{"formula": "gaseous BrCN", "case": "name: cyanogen bromide", "xc": "ωB97M-V//ωB97X-D3(BJ)", "Br(4p) character of the attached electron's orbital at the anion's equilibrium geometry [%]": 52, "C(2s) character of the attached electron's orbital at the anion's equilibrium geometry [%]": 24, "C(2p) character of the attached electron's orbital at the anion's equilibrium geometry [%]": 13, "N(2p) character of the attached electron's orbital at the anion's equilibrium geometry [%]": 4, "excess-electron orbital weight outside the occupied free-atom shells (relaxed anion) [%]": 5, "RMS orbital radius of the additional electron in the relaxed negative ion [angstrom]": 1.8}